First-principles data

1. amorphous MoO3 slab model of molybdenum native oxide with 4.1 OH/nm² compared to an amorphous SiO2 slab with 4.1 OH/nm², initial uptake of HfCl4 after the inhibitor trimethoxy(propyl)silane (100 Pa; a layer with a one-molecule gap in each cell wherever it stays), at 10 Pa precursor: transition-state theory on rev-vdW-DF2//r²SCAN+rVV10 (no better than guessing on published processes) (remark: this method missed its lab check on sticking probabilities; first steps on ideal surfaces, not a film's selectivity; one patch of a glass that a learned potential made; the slab has a lower form; this approach missed its lab check on selectivity; uptake on oxidised Mo is rough) log10 of the uptake rate ratio, surface-oxidized Mo versus SiO2, 150 °C -0.1, log10 of the uptake rate ratio, surface-oxidized Mo versus SiO2, 250 °C 0.0, log10 of the uptake rate ratio, surface-oxidized Mo versus SiO2, 350 °C 0.2